DFT results

compound  symmetry  case  functional  remark  result
trigonal Ba-Mg-Ag-Al compound BaMgAg₂Al₂  P-3m1  -  r2SCAN-L  -  average DOS within approximately ±0.2 eV of the Fermi level 0.469 states/eV per atom
Sr5CaO6  C2/m  -  DFT (PBEsol)  -  hole conductivity effective mass (directional harmonic mean) 0.822 m_0; VRH shear modulus G 61.53 GPa; aggregate Young's modulus Y (VRH) 152.2 GPa; isotropic Poisson ratio (VRH) 0.237; longitudinal sound velocity vl (polycrystalline) 6.041 km/s
rhombohedral Sn₂ZrSe₆ (tin zirconium selenide)  R-3  biaxially strained by -3.6% in the (0001) plane  r2SCAN+D3(BJ)  without LO-TO splitting  top zone-centre optical mode 274 cm⁻¹
orthorhombic LaInSiSn  Pmmm  keeping the LaInGaSn lattice  DFT (r2SCAN)  -  calculated energy band gap 0.00 eV